Computed values

Compound, Functional, Remark, Calculated Tauc gap [eV], Refractive index at 633 nm
amorphous Ta51Zn29Nb20 oxide, r²SCAN with HSE06's shift, a learned potential made the glass, 4.54, 2.068